Computed values

r²SCAN gives B19 RhMo a superconducting gap variation across the Fermi surface (r2SCAN, SOC-corrected where applicable) of 97 %, a defect-free London length λ_L of 36 nm, an intrinsic coherence length ξ_0 (r²SCAN, SOC-corrected where applicable) of 135 nm, a product λ⟨ω²⟩ of EPC constant and mean square phonon frequency in r2SCAN, with any SOC correction of 257 meV² and an Allen-Dynes logarithmic average frequency ω_ln (r2SCAN, any SOC correction included) of 18.5 meV.
HSEsol gives InCdSbTe (space group R3m) an ε_∞ of 10.17, a lowest Γ-point optical vibrational wavenumber of 32 cm⁻¹ and an ω_max(Γ) with LO–TO splitting of 196 cm⁻¹.
r2SCAN+rVV10 gives the (0 0 1) facet of CdMgGe2P4 (space group I-4) a surface energy γ of 1.03 J m-2.
r²SCAN gives Fe8Mn (space group R-3) (remark: the magnetic order is undecided) a maximum on-site magnetic moment of 3.44 Bohr magnetons, a J_s of 2.66 T, a spin polarization ratio at the Fermi energy (absolute value) of 68 % and an energy of the lowest non-ferromagnetic order relative to the ferromagnetic state of 1 meV per magnetic atom.
r2SCAN+rVV10 gives SnIn2ZnSb4 (space group I-42m) a K_0 of 48 GPa.
r2SCAN with independent particles and HSE06's gap gives Sn2Ca3O7 (space group Cmc21) an Abbe's number of 39.0, a spread in the absorption edge across light polarizations of 0.16 eV, an ion-clamped dielectric constant within the independent-particle approximation (IPA) of 3.51, a maximum theoretical power conversion efficiency (PCE) of a solar absorber layer 500 nm thick of 0.0 % and an absorption coefficient at 589 nm of 0.00 per μm.
r²SCAN gives CdHfO3 (space group Pnma) a ρ_calc of 9.05 g/cm³, a signed distance to the hull of all other phases (positive above) of 18 meV per atom and an E_coh of 5.96 eV/atom.
r2SCAN+rVV10 predicts that Ca2BN (space group Pnma) (temperature: 300, grain: 20) has a relative weight of four-phonon processes in the scattering of heat-conducting phonons at 300 K (r2SCAN Boltzmann transport) of 16.8 % and a thermal-conductivity-weighted median phonon mean free path at 300 K from r2SCAN BTE calculations of 14.9 nm.